Calculated properties

* Cu8MgZn15Al8S32 [I-4]: B3LYP ρ 3.55 g/cm^3, formation energy ΔEcp relative to the most competing phases 1 meV/atom
* monoclinic PtHf6Mo11O48 [No. 8]: r2SCAN+rVV10 ρ 5.21 g/cm^3, formation energy ΔEcp relative to the most competing phases 71 meV/atom, atomisation energy per atom 6.19 eV atom⁻¹
* orthorhombic ThBi2 [No. 62]: DFT-r2SCAN ρ 11.12 g/cm^3, formation energy ΔEcp relative to the most competing phases 7 meV/atom, atomisation energy per atom 4.16 eV atom⁻¹, density of states at the Fermi energy 0.09 per eV per atom
* orthorhombic Hf3Ga2Sb [No. 63]: DFT-r2SCAN ρ 11.03 g/cm^3, formation energy ΔEcp relative to the most competing phases 116 meV/atom, atomisation energy per atom 5.09 eV atom⁻¹, density of states at the Fermi energy 0.33 per eV per atom